First-principles data

crystal; system; functional; remark; ¹¹⁵In NMR quadrupolar coupling parameter C_Q [MHz]
reduced-density amorphous InGaZnO4 (ρ = 4.75 g cm⁻³); In atom (bonded to 5 O at 2.06 to 2.30 Å), sample 6, generated by quenching, no defect introduced; HSE06 on r2SCAN geometries; "such values missed their lab check, which had only other elements; a learned potential made the glass"; -159